Simulation summary

Compound, Symmetry, Case, Theory, Remark, Result
Bi_Cu in a-Cu50Ta50, -, avg. over sites, r2SCAN meta-GGA, this method missed its lab check; a learned potential made the glass; only 1 site gave a value; sites were chosen for an easy hop of the host's atom, "vacancy-mechanism activation energy referenced to Cu self-diffusion, ΔEm − Eb with Eb positive for attraction -0.38 eV"
unsupported 8-cation-layer (011) slab cleaved from ferroelectric o-Hf0.5Zr0.5O2 (Pca21), -, "polar axis along c, alternating Hf and Zr planes, 1 HCl adsorbed per 37 Å² surface cell on each side", one-shot HSE06 on r2SCAN+rVV10 orbitals and geometries, not checked against measurements; it may have no barrier to the lower form; sensitive to the arrangement of H; only metastable; the k-mesh can miss a band edge, Eea relative to the bulk conduction-band edge (positively polarised face) 2.26 eV
antimonselite (Sb2Se3), -, Na_i center, DD-RSH-CAM, the carriers may be the host's own; a lower state may be missing; a further charge may be stable; this method missed its lab check, only stable charge state q 1 e
gas-phase ligand-exchange reaction MoBr4 + BCl3 → MoBr3Cl + BBrCl2, -, -, PBE0-D3(BJ)//ωB97X-D3(BJ), not checked against measurements; one step's saddle wasn't found in DFT, "TS enthalpy at 298 K vs. separated reactants (triplet path, step 2 of 2) 16.0 kJ/mol"
"hydroxylated ZnO (wurtzite) (0001), 5.6 bridging OH/nm^2", -, "reaction OH* + AcOH → OAc* + H2O (surface group's replacement), 1.08 nm² surface cell", RPBE//r2SCAN+rVV10, not checked against measurements; the polar slab has an unscreened field; the product isn't quite the equation's, "reaction energy from separated reactants to separated products -0.59 eV; reaction energy from separated reactants to adsorbed products, before desorption -1.25 eV; ΔE_des of the gaseous product 0.65 eV"
TiO2 (001) surface, P4_2/mnm, "rutile-type structure, 17.7 Å slab, relaxed in the 1×1 cell, cut between atomic planes 1.48 Å apart, with Ti and O outermost on both sides, for the O atom 1.54 Å below the outermost atom", r2SCAN meta-GGA, may depend on the slab's thickness, atomic displacement along the outward surface normal from the bulk-truncated position 0.02 Å; in-plane shift Δr∥ from the bulk lattice site 0.03 Å; net Bader charge -1.14 e; d_min(O-Ti) 1.777 Å
the gas-phase dissociative ionization e⁻ + Ti(NMe2)4 → Ti(NMe2)3 + NMe2⁺ (rearranged) + 2 e⁻, -, -, ωB97M-V//ωB97X-D3(BJ), not checked against measurements, thermochemical onset at 0 K 9.01 eV
Fe, Im-3m, "cleavage through a sheet of Al on Fe sites in the (100) plane, 3.22 Al per nm² or 1 per 4 primitive cells of the plane, neutral cell, cut between atomic planes 1.39 Å apart", DFT (PBEsol), -, rigid-body separation energy E_sep at a crack opening of 0.25 Å 0.364 J/m^2; rigid-body separation energy E_sep at a crack opening of 0.45 Å 0.985 J/m^2; rigid-body separation energy E_sep at a crack opening of 0.65 Å 1.723 J/m^2; rigid-body separation energy E_sep at a crack opening of 0.9 Å 2.634 J/m^2; rigid-body separation energy E_sep at a crack opening of 1.4 Å 3.910 J/m^2; rigid-body separation energy E_sep at a crack opening of 2.2 Å 5.011 J/m^2